DFT results

When amorphous InGaZnO4 of low density (5.53 g/cm³) (defect-free) is calculated with DFT-r2SCAN (remark: such values missed their lab check, which had only other elements; a learned potential made the glass), the mean size of the quadrupole coupling C_Q of ¹¹⁵In (mean over 8 quenched samples) is 206 MHz, the mean size of the quadrupole coupling C_Q of ¹¹⁵In (lowest of 8 quenched samples) is 188 MHz, the mean size of the quadrupole coupling C_Q of ¹¹⁵In (highest of 8 quenched samples) is 226 MHz and the scatter (1σ) of the mean size of the quadrupole coupling C_Q of ¹¹⁵In (over 8 quenched samples) is 12 MHz.